DFT results

ScLuTi2O6 (P-3m1) was studied in PBE, where its net moment equals 0.1 μB/atom.
SrEuP2 (P-62m) was studied in PBE+U, where its volume equals 28 Å³/atom.